Computed values

At the DFT-r2SCAN level, Y$_{2}$Ir$_{3}$CuSi$_{4}$ (yttrium iridium copper silicide) [P$\bar{4}$m2, tetragonal] shows a states at the Fermi level per eV per atom of its element (Y 4d) of 0.61, a states at the Fermi level per eV per atom of its element (Ir 5d) of 0.42, a states at the Fermi level per eV per atom of its element (Cu 3d) of 0.13 and a states at the Fermi level per eV per atom of its element (Si 3p) of 0.32.
According to r2SCAN+rVV10, KNa$_{2}$ScBr$_{6}$ (potassium sodium scandium bromide) [R3, rhombohedral] has a mean Bader basin volume (K) of 21.5 Å³, a mean Bader basin volume (Na) of 9.7 Å³, a mean Bader basin volume (Sc) of 10.5 Å³ and a mean Bader basin volume (Br) of 41.9 Å³.
At the DFT-HSE06 level, C$_{14}$H$_{14}$CuN$_{2}$O$_{6}$ [P$\bar{1}$, triclinic] shows a theoretical least direct gap of 3.86 eV.
According to DFT-HSE06, Ba$_{2}$GaSbN [P2$_{1}$/m, monoclinic] has a theoretical band gap of 0.0 eV.
According to r2SCAN+rVV10, C$_{3}$H$_{5}$N$_{3}$S [P2$_{1}$/c, monoclinic] has an electrons per atom (filled shells, C 2p) of 2.5, a band centre from the valence band top (filled shells, C 2p) of -5.62 eV, an electrons per atom (filled shells, H 1s) of 0.6, a band centre from the valence band top (filled shells, H 1s) of -6.26 eV, an electrons per atom (filled shells, N 2p) of 3.7 and a band centre from the valence band top (filled shells, N 2p) of -4.79 eV.
At the r2SCAN+rVV10 level, C$_{12}$H$_{12}$Br$_{2}$CdN$_{2}$ [C2/c, monoclinic] shows a hole mass (at 2° from c) of 4.0 m_e and a hole mass (along b) of 43 m_e.
According to DFT-r2SCAN, Mg$_{5}$Pd$_{6}$Ga intermetallic [Immm, orthorhombic] has a colour CIELAB (L*) of 82, a colour CIELAB (a*) of 3, a colour CIELAB (b*) of 13 and a colour CIELAB (C*) of 13.
At the r2SCAN + SOC level, HfSnTe4 [Cmc21] shows a valence spin splitting of 68 meV, a valence spin splitting coefficient α of 0.80 eV Å and a conduction spin splitting of 4 meV.
According to DFT-r2SCAN, iron monoboride [I4$_{1}$/amd, tetragonal] has an interband ε2 (0.5 eV) of 89, an interband ε2 (0.75 eV) of 44, an interband ε2 (1 eV) of 25, an interband ε2 (1.25 eV) of 22, an interband ε2 (1.5 eV) of 23 and an interband ε2 (2 eV) of 16.
At the DFT-r2SCAN level, Mg$_{3}$Pd$_{2}$Ga$_{4}$ intermetallic [C2/m, monoclinic] shows a nearest neighbours (Pd–Ga) of 2.60 Å and a nearest neighbours (Mg–Pd) of 2.65 Å.
At the DFT-r2SCAN level, Nb$_{4}$GeC$_{2}$P [P$\bar{6}$m2, hexagonal] shows a colour CIELAB (L*) of 78, a colour CIELAB (a*) of -1, a colour CIELAB (b*) of 4 and a colour CIELAB (C*) of 4.
According to DFT-r2SCAN, MgZr$_{2}$C (magnesium zirconium carbide) [P6$_{3}$/mmc, hexagonal] has an interband ε2 (3 eV) of 10 and an interband ε2 (5 eV) of 9.0.
At the DFT-r2SCAN level, Ba3Pt2Ga2 [Immm] shows a reflectance (450 nm) of 45 %, a reflectance (550 nm) of 46 %, a reflectance (633 nm) of 50 % and a reflectance (650 nm) of 51 %.
According to DFT-r2SCAN, double perovskite Sr$_{2}$ScOsO$_{6}$ has a volume of 13 Å³/atom.
According to r2SCAN+rVV10, AuBS$_{2}$ [C2/c, monoclinic] has an electron mass within layers of 1.3 m_e, an electron density of states mass of 3.1 m_e, an effective density of conduction states at 300 K of 1.4e+20 per cm³, a distance to the next conduction band of 0.52 eV, a hole mass of 0.69 m_e and a hole mass within layers of 0.55 m_e.
According to DFT-r2SCAN, Cu$_{2}$Au$_{3}$Ga$_{2}$ intermetallic [C2/m, monoclinic] has a states at Fermi level with spin-orbit coupling of 0.29 per eV per atom.